- XeF2/Si(100)-p(2×2), clean surface with buckled dimers, coverage 0.85 per nm², reacted: split into Xe (unbound) and 2 × F (on Si), 2 Xe-F bonds opened: ωB97M-V//r2SCAN+rVV10 (remark: the same calculation in r2SCAN+rVV10 missed its lab check) adsorption energy with surface reaction, referenced to the gas-phase molecule (exothermic negative) -9.02 eV
- adsorbed atomic nitrogen on (0001)-oriented Ru bearing a complete hydrogen adlayer in fcc hollows, coverage 0.99 per nm², reacted: NH (with H from the surface, on Ru): rev-vdW-DF2 (remark: not checked against measurements; other products may be lower) adsorption energy with surface reaction, referenced to the gas-phase molecule (exothermic negative) -5.71 eV
- B2H6/monoclinic ZrO2(-111) adsorption system, bare surface, coverage 0.75 per nm², reacted: 1 of its B on 1 O, 3 of its H on 1 Zr, 1 of its B on 1 Zr, rearranged, and in the adsorbate 1 B-H bond opened: rev-vdW-DF2//r2SCAN+rVV10 (remark: not checked against measurements; other products may be lower) adsorption energy with surface reaction, referenced to the gas-phase molecule (exothermic negative) -1.55 eV
- AlMe3 adsorbed on bare α-Al2O3(0001), coverage 0.73 per nm², reacted: split into AlCH3 (on O) and 2 × CH3 (on Al), 2 Al-C bonds opened: r2SCAN+rVV10 (remark: not checked against measurements; counts from the monomer, though the vapour can be largely dimers; other products may be lower) adsorption energy with surface reaction, referenced to the gas-phase molecule (exothermic negative) -4.42 eV
- SiCl4 on bare tetragonal rutile TiO2(110), coverage 0.87 per nm², reacted: split into SiCl3 (on O and Ti) and Cl (on Ti), 1 Si-Cl bond opened: HSE06-D3//r2SCAN+rVV10 (remark: not checked against measurements; depends on the slab's thickness; other products may be lower) adsorption energy with surface reaction, referenced to the gas-phase molecule (exothermic negative) -2.31 eV
- CF2 on α-cristobalite SiO2(101) with 4.9 single silanols per nm², coverage 0.61 per nm², reacted: CHOF2 (with OH from the surface, on Si): RPBE-D3//r2SCAN+rVV10 (remark: the same calculation in r2SCAN+rVV10 missed its lab check; other products may be lower) adsorption energy with surface reaction, referenced to the gas-phase molecule (exothermic negative) -1.33 eV
- Zr(NMe2)4 adsorbed on hydroxylated monoclinic HfO2(-111), with 2.3 terminal OH, 2.3 bridging OH and 2.3 H2O per nm², coverage 0.76 per nm², reacted: ZrC8H26N4 (with H2 from the surface, on O): rev-vdW-DF2//r2SCAN+rVV10 (remark: not checked against measurements; other products may be lower) adsorption energy with surface reaction, referenced to the gas-phase molecule (exothermic negative) -1.78 eV
- butanal adsorbed on β-Si3N4(0001) with 6.0 NH2 and 6.0 NH per nm², coverage 0.67 per nm², reacted: C4H10NO (with NH2 from the surface, on Si): ωB97M-V//r2SCAN+rVV10 (remark: not checked against measurements; other products may be lower) adsorption energy with surface reaction, referenced to the gas-phase molecule (exothermic negative) -1.15 eV
- HI on an initially clean (100) surface of TiN, coverage 0.86 per nm², reacted: split into I (on Ti) and H (on Ti), 1 I-H bond opened: r2SCAN+rVV10 (remark: this method missed its lab check; other products may be lower) adsorption energy with surface reaction, referenced to the gas-phase molecule (exothermic negative) -1.96 eV
- MoF6 precursor or reactant on an unpassivated cubic TaN (100) surface, distorted, coverage 0.65 per nm², reacted: split into MoF5 (on N and Ta) and F (on Ta), 1 Mo-F bond opened: r2SCAN+rVV10 (remark: this method missed its lab check; the thin slab distorts; the surface is metastable, as it has a lower form; other products may be lower) adsorption energy with surface reaction, referenced to the gas-phase molecule (exothermic negative) -5.89 eV
- WCl5 adsorbed on Mo(110)-(2×1)-O with 0.5 ML O in threefold hollows, coverage 0.89 per nm², reacted: split into WCl4 (on Mo and O) and Cl (on Mo), 1 W-Cl bond opened: vdW-DF2 (remark: not checked against measurements; other products may be lower) adsorption energy with surface reaction, referenced to the gas-phase molecule (exothermic negative) -2.21 eV
- atomic H adsorbed on Ge(110), with one H on each top Ge atom, coverage 0.74 per nm², reacted: H2 (with H from the surface, unbound): ωB97M-V//r2SCAN+rVV10 (remark: not checked against measurements; other products may be lower) adsorption energy with surface reaction, referenced to the gas-phase molecule (exothermic negative) -1.40 eV
- Hf(NMe2)4 adsorbed on Si0.5Ge0.5(100), with OH on each dimer's Si and H on its Ge, on alternate sides of the row, coverage 0.82 per nm², reacted: HfC8H25N4 (with H from the surface, on O): HSE06-D3//r2SCAN+rVV10 (remark: not checked against measurements; one random arrangement of the alloy; other products may be lower) adsorption energy with surface reaction, referenced to the gas-phase molecule (exothermic negative) -2.50 eV